Relaxed structures from a DFT study of the In vacancy at the In core of the 90° Shockley partial in InP (F-43m)

They can include metastable forms and reference structures, such as a clean host or a free molecule. Learned potentials proposed many of the starting structures, and made any amorphous part.

The defect in the dipole's cell (In287P288, net moment 1 μB), relaxed in r2SCAN:
575
Lattice="20.4103 -20.5032 0.021 22.9027 20.5032 -0.0398 0 0 16.707" pbc="T T T"
P 21.29 -17.517 0.032
In 23.691 -16.661 0.037
P 16.294 -14.097 0.026
P 23.547 -14.103 0.022
In 18.713 -13.241 0.022
In 25.937 -13.224 0.028
P 11.415 -10.686 0.028
P 18.676 -10.677 0.014
P 25.89 -10.669 0.009
In 13.834 -9.799 0.023
In 21.091 -9.826 0.009
In 28.287 -9.812 0.005
P 21.126 -7.263 0.002
P 28.305 -7.257 -0.002
P 13.867 -7.219 0.02
In 16.306 -6.385 0.011
In 30.705 -6.413 0.011
In 9.007 -6.331 0.01
P 37.708 -3.908 -0.001
P 16.41 -3.822 0.019
In 4.006 -2.991 0.014
In 18.86 -2.991 0.003
P 19.177 -0.441 0.04
In 1.223 0.435 0.04
In 21.62 0.437 -0.005
In 8.707 0.515 0.044
P 36.902 2.934 0.009
P 22 2.98 -0.012
In 39.32 3.845 -0.005
P 31.876 6.345 0.032
P 17.372 6.381 -0.01
P 24.573 6.417 -0.011
In 34.306 7.231 0
In 19.771 7.251 -0.015
In 27.002 7.265 -0.006
P 19.82 9.811 -0.003
P 27.058 9.832 -0.007
In 15.052 10.66 0.021
In 22.22 10.679 -0.011
In 29.483 10.694 0.006
P 22.192 13.24 -0.009
P 29.487 13.27 -0.014
In 17.404 14.051 -0.007
In 24.599 14.096 -0.016
P 24.495 16.656 -0.022
In 19.661 17.503 -0.018
P 3.66 -0.443 0.083
In 31.864 3.762 0.089
In 10.412 3.921 0.051
P 15.015 13.204 0.072
In 33.196 -3.073 0.257
P 33.946 -0.604 0.868
P 36.004 -0.615 1.763
P 30.004 -0.492 1.961
P 15.326 -0.371 2.02
P 22.849 -0.431 2.047
In 25.309 0.442 1.975
P 11.426 2.77 2.046
P 25.66 2.986 2.048
P 17.667 -17.51 2.112
In 20.079 -16.654 2.114
P 19.934 -14.099 2.106
P 27.139 -14.107 2.099
In 15.031 -13.281 2.112
In 22.339 -13.247 2.103
P 15.033 -10.697 2.107
P 22.293 -10.689 2.093
P 29.46 -10.679 2.088
In 31.864 -9.876 2.082
In 10.208 -9.793 2.117
In 17.457 -9.828 2.103
In 24.693 -9.828 2.092
P 17.501 -7.257 2.102
P 24.717 -7.271 2.081
P 31.846 -7.343 2.081
P 10.222 -7.206 2.106
In 19.928 -6.41 2.091
In 27.115 -6.418 2.078
In 12.636 -6.278 2.081
P 27.21 -3.86 2.058
P 5.272 -3.824 2.105
P 20.057 -3.847 2.089
P 12.648 -3.686 2.054
In 36.52 -3.126 2.104
In 7.706 -2.967 2.101
In 22.484 -2.978 2.067
In 29.609 -3.034 2.067
In 15.137 -2.935 2.074
P 7.474 -0.403 2.107
In 4.953 0.434 2.106
In 17.864 0.435 2.061
In 40.904 0.444 2.073
P 4.499 2.969 2.094
P 18.366 2.961 2.067
In 35.551 3.7 2.087
In 6.885 3.839 2.075
In 20.792 3.835 2.063
In 28.131 3.811 2.055
In 13.62 3.954 2.052
P 35.508 6.302 2.077
P 20.952 6.395 2.076
P 28.22 6.38 2.073
P 13.82 6.484 2.07
In 30.662 7.22 2.122
In 9.107 7.281 2.061
In 16.222 7.266 2.08
In 23.363 7.266 2.075
P 16.243 9.813 2.102
P 23.423 9.828 2.08
P 30.695 9.804 2.094
In 18.632 10.673 2.087
In 25.838 10.687 2.079
P 18.593 13.227 2.093
P 25.826 13.252 2.075
In 20.982 14.093 2.079
In 28.246 14.112 2.074
P 20.865 16.65 2.072
In 23.257 17.512 2.061
P 22.921 20.064 2.068
In 34.23 -6.523 2.209
P 33.025 2.877 2.23
P 34.168 -3.99 2.383
In 32.323 0.405 2.587
In 28.788 0.42 4.005
In 37.101 0.415 4.043
In 10.432 3.931 4.031
P 30.627 -4.065 4.14
P 23.658 -3.853 4.15
In 26.064 -2.988 4.14
P 19.12 -0.416 4.137
P 26.39 -0.44 4.103
P 39.603 -0.432 4.085
P 11.476 -0.228 4.1
In 21.608 0.432 4.122
In 14.183 0.554 4.111
P 14.804 3.047 4.133
P 22 2.975 4.137
In 24.438 3.839 4.134
In 39.31 3.825 4.147
In 19.651 17.53 4.148
P 21.293 -17.525 4.195
In 23.693 -16.67 4.19
P 16.286 -14.115 4.192
P 23.537 -14.116 4.188
In 18.705 -13.256 4.19
In 25.931 -13.262 4.177
P 11.415 -10.702 4.199
P 18.677 -10.693 4.183
P 25.865 -10.71 4.178
In 28.256 -9.865 4.173
In 13.826 -9.786 4.185
In 21.09 -9.838 4.179
P 21.129 -7.278 4.17
P 28.243 -7.326 4.169
P 13.848 -7.196 4.168
In 30.656 -6.584 4.175
In 16.289 -6.357 4.178
In 23.535 -6.41 4.165
In 9.005 -6.333 4.202
P 37.706 -3.881 4.214
P 16.37 -3.782 4.172
P 8.993 -3.746 4.203
In 3.99 -2.999 4.185
In 18.837 -2.97 4.16
In 11.441 -2.811 4.19
P 3.687 -0.445 4.152
In 1.241 0.43 4.165
In 8.657 0.535 4.156
P 29.33 2.938 4.163
P 8.062 3.026 4.188
P 36.866 2.964 4.159
In 17.23 3.842 4.162
P 31.866 6.341 4.233
P 17.374 6.399 4.176
P 24.576 6.402 4.153
P 10.288 6.469 4.162
In 34.306 7.211 4.172
In 12.662 7.326 4.159
In 19.774 7.257 4.168
In 27.004 7.254 4.158
P 19.82 9.815 4.174
P 27.057 9.824 4.163
P 12.647 9.857 4.169
In 15.059 10.636 4.199
In 22.219 10.682 4.169
In 29.482 10.689 4.178
P 22.187 13.242 4.168
P 29.485 13.267 4.166
In 17.399 14.069 4.187
In 24.593 14.095 4.16
P 24.482 16.655 4.151
In 31.838 3.76 4.313
P 15.033 13.17 4.251
In 32.916 -3.117 4.456
P 32.209 -0.629 5.045
P 30.139 -0.641 5.907
P 17.514 -7.253 6.247
P 27.161 -3.893 6.242
P 20.065 -3.844 6.229
In 29.56 -3.135 6.213
In 22.491 -2.979 6.235
P 36.11 -0.475 6.186
P 7.323 -0.41 6.192
P 22.835 -0.431 6.197
In 4.857 0.429 6.228
In 17.918 0.448 6.236
In 40.861 0.429 6.18
In 25.267 0.451 6.207
P 18.418 2.977 6.236
P 25.639 2.993 6.229
In 20.836 3.839 6.231
In 28.095 3.834 6.225
P 20.972 6.401 6.249
In 9.083 7.289 6.238
In 23.381 7.263 6.243
P 25.812 13.241 6.249
P 20.859 16.669 6.239
In 23.253 17.526 6.235
P 22.922 20.078 6.197
P 17.637 -17.52 6.277
In 20.057 -16.671 6.276
P 19.92 -14.112 6.279
P 27.118 -14.096 6.273
In 22.327 -13.259 6.273
In 15.074 -13.245 6.283
P 15.052 -10.674 6.264
P 22.281 -10.699 6.27
P 29.455 -10.672 6.266
In 31.856 -9.857 6.284
In 10.212 -9.813 6.292
In 17.474 -9.819 6.267
In 24.679 -9.838 6.26
P 24.697 -7.283 6.257
P 31.841 -7.323 6.288
P 10.222 -7.226 6.289
In 19.938 -6.404 6.252
In 27.097 -6.446 6.256
In 12.648 -6.32 6.27
P 5.229 -3.845 6.281
P 12.684 -3.724 6.269
In 7.645 -2.971 6.271
In 36.493 -3.017 6.287
In 15.171 -2.893 6.276
P 15.389 -0.324 6.261
P 4.464 2.97 6.259
P 11.437 3.119 6.281
In 35.642 3.817 6.292
In 6.841 3.856 6.261
In 13.832 3.955 6.286
P 28.209 6.395 6.252
P 35.558 6.383 6.262
P 13.832 6.489 6.253
In 30.65 7.236 6.304
In 16.235 7.287 6.273
P 16.246 9.829 6.294
P 23.426 9.825 6.253
P 30.69 9.81 6.272
In 18.639 10.682 6.264
In 25.84 10.676 6.252
P 18.598 13.232 6.271
In 20.983 14.111 6.252
In 28.228 14.093 6.251
In 34.236 -6.508 6.351
In 11.415 0.605 6.447
P 33.206 2.94 6.4
P 34.176 -3.975 6.456
In 33.752 0.442 6.784
P 26.565 -0.425 8.227
In 29.081 0.425 8.156
In 25.913 -13.222 8.344
P 25.875 -10.671 8.349
In 28.269 -9.814 8.346
P 13.884 -7.25 8.327
P 21.124 -7.263 8.348
P 28.281 -7.266 8.348
In 16.316 -6.392 8.336
In 23.534 -6.399 8.345
P 30.73 -3.887 8.34
P 16.441 -3.827 8.306
P 23.662 -3.834 8.329
In 11.293 -3.028 8.332
In 18.888 -2.979 8.323
In 26.071 -2.958 8.325
P 19.244 -0.435 8.255
P 39.775 -0.435 8.314
In 1.232 0.424 8.331
In 21.671 0.44 8.282
In 37.337 0.371 8.277
P 22.025 2.985 8.32
P 29.366 2.966 8.292
In 39.313 3.831 8.344
In 17.375 3.925 8.348
In 24.451 3.856 8.322
P 24.577 6.412 8.337
P 10.258 6.495 8.341
In 27.003 7.249 8.345
In 12.659 7.303 8.347
In 19.828 7.302 8.343
P 12.652 9.835 8.343
P 27.043 9.812 8.346
In 22.24 10.705 8.342
P 29.436 13.22 8.348
P 22.196 13.262 8.34
In 24.601 14.11 8.338
P 24.486 16.669 8.326
In 19.647 17.514 8.335
P 21.267 -17.53 8.363
In 23.66 -16.669 8.361
P 16.294 -14.108 8.375
P 23.531 -14.111 8.36
In 18.712 -13.249 8.371
P 11.416 -10.702 8.386
P 18.676 -10.683 8.36
In 13.84 -9.826 8.359
In 21.09 -9.828 8.358
In 8.947 -6.418 8.378
In 30.682 -6.437 8.365
P 8.858 -3.861 8.381
P 37.689 -3.881 8.371
In 3.993 -2.982 8.374
P 10.492 -0.562 8.424
P 3.698 -0.425 8.353
In 8.152 0.451 8.443
P 36.897 2.927 8.359
P 7.959 3.006 8.375
P 15.003 3.125 8.356
In 31.864 3.756 8.449
In 10.301 3.966 8.378
P 31.873 6.339 8.389
P 17.437 6.465 8.356
In 34.308 7.214 8.36
P 19.842 9.852 8.352
In 15.048 10.669 8.382
In 29.465 10.655 8.363
P 15.009 13.211 8.432
In 17.392 14.077 8.355
In 14.455 0.627 8.496
In 33.116 -3.052 8.582
P 33.824 -0.639 9.118
In 12.052 0.641 9.983
P 35.993 -0.523 10.247
P 12.772 -3.786 10.325
P 29.963 -0.492 10.345
In 25.318 0.442 10.324
P 27.09 -14.052 10.438
P 22.288 -10.689 10.446
P 29.448 -10.641 10.438
In 31.86 -9.858 10.442
In 17.461 -9.831 10.45
In 24.687 -9.827 10.442
P 17.504 -7.257 10.439
P 24.706 -7.268 10.435
P 31.85 -7.328 10.437
In 12.678 -6.361 10.403
In 19.93 -6.402 10.437
In 27.104 -6.415 10.433
P 27.19 -3.858 10.418
P 20.064 -3.836 10.426
In 22.492 -2.967 10.417
In 29.591 -3.035 10.424
In 15.273 -2.938 10.4
P 15.857 -0.436 10.377
P 22.855 -0.418 10.381
In 18.23 0.435 10.409
In 40.943 0.438 10.413
P 4.404 2.969 10.443
P 18.491 2.988 10.428
P 25.666 2.988 10.403
P 11.442 3.084 10.439
In 28.137 3.806 10.411
In 6.752 3.909 10.428
In 20.883 3.862 10.425
In 13.804 3.982 10.415
P 35.513 6.286 10.436
P 20.994 6.418 10.43
P 28.224 6.377 10.429
P 13.847 6.51 10.441
In 9.056 7.329 10.412
In 16.251 7.3 10.443
In 23.396 7.282 10.43
P 23.434 9.841 10.433
In 18.642 10.695 10.442
In 25.845 10.692 10.434
P 18.597 13.245 10.444
P 25.817 13.254 10.43
In 20.987 14.106 10.432
In 28.233 14.11 10.439
P 20.869 16.66 10.419
In 23.258 17.522 10.416
P 22.974 20.078 10.402
P 17.664 -17.515 10.463
In 20.075 -16.66 10.463
P 19.934 -14.102 10.458
In 15.035 -13.292 10.465
In 22.339 -13.25 10.455
P 15.039 -10.708 10.453
In 10.211 -9.802 10.477
P 10.232 -7.215 10.463
P 5.24 -3.831 10.472
In 36.516 -3.015 10.469
In 7.66 -2.942 10.499
In 4.806 0.427 10.511
In 35.57 3.676 10.459
In 30.667 7.211 10.484
P 16.251 9.84 10.462
P 30.698 9.796 10.452
In 34.229 -6.48 10.563
P 7.242 -0.401 10.636
P 33.032 2.859 10.584
P 34.168 -3.95 10.705
In 32.315 0.379 10.896
P 12.425 -0.494 12.216
In 37.253 0.413 12.342
In 28.769 0.425 12.387
In 18.716 -13.246 12.545
In 25.914 -13.242 12.55
P 18.679 -10.681 12.54
P 25.859 -10.692 12.536
In 13.837 -9.806 12.538
In 21.093 -9.829 12.536
In 28.251 -9.849 12.535
P 21.123 -7.266 12.528
P 28.243 -7.311 12.524
P 13.868 -7.225 12.521
In 30.657 -6.568 12.527
In 16.306 -6.379 12.532
In 23.532 -6.403 12.525
In 9.037 -6.266 12.548
P 30.634 -4.05 12.495
P 37.725 -3.866 12.545
P 16.422 -3.81 12.527
P 23.648 -3.842 12.514
In 18.879 -2.968 12.519
In 26.058 -2.983 12.508
In 11.646 -2.936 12.462
P 26.367 -0.432 12.479
P 39.742 -0.425 12.485
In 14.775 0.408 12.505
In 21.707 0.438 12.516
P 29.328 2.94 12.527
P 14.921 2.984 12.474
P 22.039 2.987 12.519
P 36.897 2.963 12.534
P 7.894 3.085 12.509
In 39.324 3.835 12.51
In 17.3 3.853 12.503
In 24.466 3.852 12.501
In 10.246 3.998 12.511
P 17.406 6.408 12.525
P 24.594 6.415 12.514
P 10.257 6.528 12.489
In 34.309 7.206 12.524
In 12.654 7.333 12.52
In 19.799 7.268 12.516
In 27.019 7.27 12.513
P 19.83 9.823 12.524
P 27.073 9.841 12.518
P 12.646 9.866 12.523
In 22.227 10.689 12.522
In 29.499 10.714 12.53
P 22.19 13.246 12.52
P 29.516 13.298 12.516
In 17.404 14.088 12.536
In 24.593 14.1 12.519
P 24.475 16.657 12.51
In 19.678 17.537 12.508
P 21.267 -17.525 12.562
In 23.664 -16.666 12.571
P 16.299 -14.103 12.551
P 23.527 -14.111 12.551
P 11.42 -10.707 12.557
P 9.081 -3.657 12.551
In 3.978 -2.989 12.558
P 3.656 -0.437 12.607
P 19.263 -0.426 12.572
In 1.228 0.431 12.554
P 31.872 6.326 12.594
In 15.056 10.654 12.556
P 15.035 13.19 12.601
In 8.466 0.579 12.712
In 31.848 3.738 12.668
In 32.931 -3.102 12.789
P 32.239 -0.616 13.424
In 10.976 0.599 13.943
P 30.161 -0.624 14.273
P 36.195 -0.47 14.49
P 11.399 3.078 14.544
In 13.766 3.909 14.532
P 17.65 -17.513 14.648
P 19.928 -14.099 14.641
P 27.112 -14.064 14.645
In 15.08 -13.233 14.64
In 22.336 -13.25 14.642
P 15.052 -10.661 14.635
P 22.285 -10.69 14.629
P 29.458 -10.657 14.622
In 10.214 -9.794 14.64
In 17.475 -9.813 14.629
In 24.686 -9.833 14.628
In 31.858 -9.84 14.636
P 24.703 -7.276 14.616
P 31.851 -7.305 14.638
P 10.239 -7.205 14.63
P 17.509 -7.247 14.624
In 19.934 -6.401 14.619
In 27.104 -6.438 14.618
In 12.676 -6.341 14.627
P 27.18 -3.885 14.603
P 5.264 -3.83 14.627
P 12.755 -3.768 14.627
P 20.059 -3.84 14.616
In 29.581 -3.116 14.572
In 22.486 -2.976 14.609
In 36.529 -3.016 14.622
In 7.678 -2.908 14.632
In 15.225 -2.937 14.628
P 22.836 -0.428 14.627
In 40.934 0.442 14.568
In 25.263 0.458 14.596
P 4.451 2.974 14.638
P 18.416 2.972 14.612
P 25.643 2.999 14.603
In 20.832 3.842 14.602
In 28.097 3.848 14.586
In 35.665 3.833 14.638
In 6.817 3.891 14.635
P 20.972 6.401 14.607
P 28.213 6.409 14.612
P 35.563 6.395 14.62
P 13.831 6.454 14.582
In 9.085 7.301 14.606
In 16.224 7.271 14.609
In 23.382 7.268 14.601
P 16.244 9.817 14.64
P 23.431 9.829 14.608
P 30.696 9.823 14.624
In 18.637 10.669 14.613
In 25.846 10.685 14.606
P 18.602 13.219 14.614
P 25.827 13.249 14.603
In 20.986 14.098 14.61
In 28.245 14.112 14.601
P 20.869 16.653 14.6
In 23.259 17.519 14.602
P 22.959 20.074 14.604
In 20.064 -16.658 14.652
In 34.245 -6.491 14.704
In 4.837 0.43 14.714
In 18.023 0.435 14.662
In 30.654 7.245 14.654
P 34.201 -3.95 14.8
P 7.265 -0.389 14.784
P 15.547 -0.39 14.768
P 33.232 2.932 14.767
In 33.88 0.448 15.112
P 11.351 -0.234 16.379
In 29.079 0.435 16.506
In 11.415 -2.795 16.631
P 26.573 -0.426 16.596
In 37.388 0.397 16.551
P 29.368 2.974 16.647
In 23.537 -6.401 16.704
P 30.784 -3.85 16.695
P 8.984 -3.75 16.703
P 23.668 -3.839 16.693
In 26.076 -2.958 16.682
P 39.793 -0.443 16.67
In 13.997 0.565 16.678
P 8.046 3.007 16.686
P 14.779 3.028 16.681
In 17.208 3.821 16.683
In 24.433 3.86 16.686
P 10.285 6.465 16.675
In 12.665 7.3 16.675
P 12.658 9.833 16.684
